Simulation summary

1. α-cristobalite SiO2(101) with a single-silanol density of 4.9 nm⁻², band of the Si-O stretch of OH bonded to Hf and Si (mixed with the torsion of OH bonded to Si; 2 modes per cell) at the reacting site before the step Hf-O-H* + Zr(NMe2)4 → Hf-O-Zr(NMe2)3* + HNMe2 (earlier: HfCl4 binds at O-H and loses Cl as HCl, then H2O replaces the grafted group's Cl with OH, releasing HCl (three times)), cell area 1.6 nm²: r2SCAN+rVV10 mean bond length ⟨r⟩ of the stretching bonds 1.668 Å, Cartesian force constant of the bonded pair projected onto the bond axis 19.9 eV/Å², proportion of the band due to the named motion 48 %